Calculated properties

compound; space group; functional; remark; heat of formation [eV atom⁻¹]
ordered Ge0.5Sn0.5STe; P-3m1; hybrid DFT (HSE06); doubtful: it includes the strain energy of another functional's geometry; 0.03
Ag2HgSnS2Se2; Amm2; TM; doubtful: the cells may differ in a second way, such as a distortion that only some of them made, so their differences needn't come from the stated change; -0.17
GaIn3N3As; P3m1; PET-MAD-S 1.6 (machine-learned potential); -; -0.07
Mg2Co3Ga; R-3m; hybrid DFT (HSE06); doubtful; -0.30
Hf2CoMg; F-43m; DFT (LDA); doubtful: it includes the strain energy of another functional's geometry; 0.29
CaIrFeGe2; I-4m2; DFT-PBEsol; -; -0.51
BaBiSe3; P-1; DFT (r2SCAN); doubtful: it includes the strain energy of another functional's geometry; -1.03
Rb2Ag2HfS4; C222; revTPSS; doubtful: it includes the strain energy of another functional's geometry; -1.02
ordered Ag2HgSi0.5Ge0.5Se2Te2; C2; DFT (r2SCAN); -; -0.20
ZrRhGa; Pnma; OFR2; -; -0.82
CrAlF6; R-3; WC; -; -3.05
Zr2TiCN2; P3m1; PET-OMAD-S (machine-learned potential); -; -1.63
VNi5; F-43m; hybrid DFT (HSE06); -; 0.17
OsGe; P213; rev-vdW-DF2; doubtful: it includes the strain energy of another functional's geometry; 0.12
NbW3Se7Te; P3m1; SCAN; doubtful: it includes the strain energy of another functional's geometry; -0.53
CuAg6Sn2; P-62m; DFT (r2SCAN); -; 0.10
Ta3VS6Se2; P3m1; rVV10; -; -1.00
ScNi4Zn; F-43m; DFT (r2SCAN); -; -0.39
MoAg; Pmma; mBEEF; -; 0.54
Hf2ZrN; Cmmm; RPA@r2SCAN; -; -0.96
Ag2SiSeTe2; Cmc2_1; PET-OMat-S+D3(BJ) (machine-learned potential); -; -0.05
C12Cl8AuN5O3; C2; SevenNet-l3i5+D3(BJ) (machine-learned potential); -; -0.01
Sc2Te3; Fddd; DFT-PBEsol; -; -1.23
RbNa2Cu3P2; R-3m; DFT-PBEsol; -; -0.32